We ran scalar-relativistic r2SCAN on a pair of neutral Fe and Ge atoms in vacuum (lowest-lying state found, measured from the free-atom dissociation limit) (remark: not checked against measurements) and found that its V(r = 0.25 Å) is 8743.1 eV, its V(r = 0.3 Å) is 5687.5 eV, its V(r = 0.35 Å) is 3910.5 eV, its V(r = 0.4 Å) is 2643.8 eV, its V(r = 0.45 Å) is 1823.3 eV and its V(r = 0.5 Å) is 1295.5 eV.
When the H interstitial near the interface between HfO₂/SiO₂ and Si₀.₇₅Ge₀.₂₅(001) strained to Si (1.6 Å into the amorphous SiO2 from interface 1, the upper (001) face of Si0.75Ge0.25 against SiO2, bonded to 1 O at charge +1, bonded to 1 Si at charge -1) is calculated with HISS (remark: one site in one model; one charge is only metastable; a lower state of another sort isn't counted; the same calculation in HSE06 missed its lab check), the Et − Ev (0/-1), Si₀.₇₅Ge₀.₂₅ is -1.18 eV.
We ran HSE06 hybrid DFT on the Cu_Hf defect in m-HfO₂ (charge -2, spin 1/2, about C1 symmetry, nucleus: Cu with 4 O at 1.91 to 2.11 Å, part of the defect and with the most spin) (remark: transition-metal guests' couplings missed their lab check; much of the isotropic part may be the PAW potential's error; the orbital term is left out, and may be large) and found that its ⁶³Cu isotropic hyperfine constant is -311 MHz.
We ran harmonic transition-state theory on rev-vdW-DF2 on the reaction Rh(EtCp)(cod)* → Rh(cyclo[CCH2CH2CHCHCH2CH2CH])(EtCp)* + H* on Rh(211) (cod: 1,5-cyclooctadiene) (remark: this method missed its lab check on barriers) and found that its base-10 logarithm of the forward reaction rate constant in s⁻¹ at 200 °C is 8.9, its base-10 logarithm of the forward reaction rate constant in s⁻¹ at 300 °C is 9.6, its base-10 logarithm of the forward reaction rate constant in s⁻¹ at 400 °C is 10.1, its log10 of the reverse rate constant in s⁻¹ at 300 °C, per site at unit coverages is 4.3 and its log10 of the reactive sticking coefficient at 300 °C is 0.0.